Formula & Space group & System & Method & Remark & Electronic density of states near the Fermi level (within about 0.2 eV) [states/eV per atom] \\
\hline
La2FeTiS6 & Fm-3m & at 1.5 GPa & DFT-PBE & doubtful & 0.217 \\